{"compound": "SrY2Sn9", "space_group": "P4/mmm, no. 123", "system": "Hf replacing Y, 1 of 4 replaced", "method": "DFT (PBEsol)", "substitution energy [eV]": 1.91}
{"compound": "Ir7Rh3", "space_group": "P-1, no. 2", "system": "Pt replacing Rh (next to 12 Ir), 1 of 9 replaced", "method": "DFT (PBEsol)", "substitution energy [eV]": 0.38}
{"compound": "BaAuZn2Si", "space_group": "I4mm, no. 107", "system": "In replacing Zn, 1 of 10 replaced", "method": "r2SCAN meta-GGA", "substitution energy [eV]": -0.05}
{"compound": "Rb2CuBr3", "space_group": "Pnma, no. 62", "system": "Cl replacing Br (site 1 of 3), 1 of 24 replaced", "method": "HSE06 hybrid DFT", "remark": "doubtful: it includes the strain energy of another functional's geometry", "substitution energy [eV]": -0.24}